Simulation summary

The Te_Se defect (next to 2 Mo and 1 W) in NbW2MoSe8 (space group Pmm2, no. 25) (substituted fraction x = 1/16) was studied in DFT-r2SCAN (remark: doubtful: it includes the strain energy of another functional's geometry), where its substitution energy E_sub equals 0.7 eV.
Within HSE06@PBE, the 4H-SiC (10-10) surface (hydrogen-terminated film, 5.3 Å thick) is found to have a calculated min. direct gap of 4.216 eV. In experiments on bulk SiC (3C, F-43m), the smallest direct gap is 5.8 eV (X5v-X1c critical point transition, assigned with band calculation, reflectivity).
A sheet of 3R-NbS2 (space group R3m) (1 layer) was studied in rev-vdW-DF2, where its average DOS within approximately ±0.2 eV of the Fermi level equals 0.923 states/eV per atom.
Within DFT-PBE, the CuPt-ordered In0.5Ga0.5Sb (11-20) surface (9.1 Å thin film) is found to have an EA of 4.0 eV.
Within DFT-r2SCAN, the Si_Sb defect in B2AsSb (space group R3m, no. 160) (substituted fraction x = 1/7) (remark: doubtful: it includes the strain energy of another functional's geometry) is found to have a substitution energy E_sub of -0.6 eV.
TiSnS2Se2 (space group C2/m) was studied in PBE+rVV10L (remark: doubtful: it includes the strain energy of another functional's geometry), where its formation energy per atom equals -0.7 eV atom⁻¹.
The Cu_Mn defect in cubic KMnF3 (doped with 14.3% copper) was studied in DFT-PBE (remark: not the ground state), where its a equals 4.233 Å, its mean distance between the dopant and its 6 nearest neighbours equals 2.169 Å and its change in average atomic volume equals -2.183 %.
Within DFT-PBEsol, a neutral Te vacancy (site 4 of 5) in Zn6SeTe5 (space group P3m1) (36-atom cell) is found to have an average outward displacement of the defect's nearest neighbors of -0.435 Å and a maximum displacement of a host atom from its unrelaxed position of 0.834 Å.
Within DFT (LDA), the ordered In0.2Ga0.8As (11-20) surface (space group R3m, no. 160) (8.1 Å thin film) is found to have an ionization potential of 5.0 eV.
HfZr2N3 (space group I4/mmm, no. 139) was studied in DFT-PBEsol, where its a equals 3.207 Å, its lattice parameter c equals 13.61 Å, its density ρ equals 9.562 g/cc, its mean nearest-neighbor separation equals 2.239 Å and its smallest interatomic separation equals 2.209 Å.
Within DFT-r2SCAN, the SnHfGe2 (11-20) surface (space group R3m, no. 160) (4.3 Å thin film) (remark: doubtful: the cells may differ in a second way, such as a distortion that only some of them made, so their differences needn't come from the stated change) is found to have an average DOS within approximately ±0.2 eV of the Fermi level of 0.535 states/eV per atom.
Within DFT-HSE06, the (110) surface of ReSTe (space group F-43m) (8.8 Å film) (remark: doubtful: the k-mesh, or the interpolation on it, may be too coarse) is found to have a vacuum work function of 4.9 eV.
Within HSE06@PBE, ordered GaAl0.5In0.5O3 (space group R3, no. 146) is found to have a calculated band gap of 4.3 eV.
the TiSiO4 (100) surface (space group Cmmm, no. 65) (12.5 Å thin film) was studied in DFT-PBEsol, where its ionization potential equals 7.6 eV.
The Ag_Si defect (site 1 of 2) in SiO2 (space group I-4m2, no. 119) (doped with 20% silver) was studied in DFT (LDA), where its cell spin magnetic moment equals 1 μ_B and its maximum spin magnetic moment on a single atom equals 0.304 μ_B.
Within DFT-PBE, the (11-20) surface of Ta2AsP (space group P-6m2) (10.0 Å film) is found to have a vacuum work function of 4.2 eV.
Within PBE0@PBE, the (0001) surface of GaInO3 (space group R-3) (14.1 Å film) is found to have a calculated min. direct gap of 4.065 eV. Experimentally, bulk GaInO3 (β-Ga2O3 type, C2/m) has a band gap of 3.3 eV (approximate).
the CuCrS2 (11-20) surface (space group R3m, no. 160) (6.9 Å thin film) was studied in DFT (LDA) (remark: doubtful: it includes the strain energy of another functional's geometry), where its surface energy equals 0.9 J/m².
Within PET-OMat-S (machine-learned potential), the Se_Pb^× defect in rock salt PbSe (space group Fm-3m, no. 225) (32-atom cell, Se-rich growth conditions) (remark: doubtful: it includes the strain energy of another functional's geometry) is found to have a formation energy of 1.3 eV.
Within DFT-PBEsol, ordered CdSe0.5S0.5 (space group P-4m2, no. 115) is found to have a bulk modulus of 56 GPa.
Within rev-vdW-DF2, ZrOS (space group P3m1, no. 156) is found to have a calculated min. direct gap of 2.102 eV.
Within DFT-PBEsol, Rb2ZnNiCl6 (space group P-3m1, no. 164) is found to have a density ρ of 3.451 g/cc, a mean nearest-neighbor separation of 2.601 Å, an a of 6.921 Å, a lattice parameter c of 5.888 Å, an average distance between Ni and its 6 nearest neighbours of 2.379 Å and an average distance between Zn and its 6 nearest neighbours of 2.435 Å.
The (111) surface plane of strontiofluorite (SrF2) (6.8 Å thin film) was studied in rev-vdW-DF2, where its EA equals 1.7 eV.
HfZr2VN4 (space group Cmmm) was studied in DFT-HSE06, where its calculated band gap equals 0.0 eV.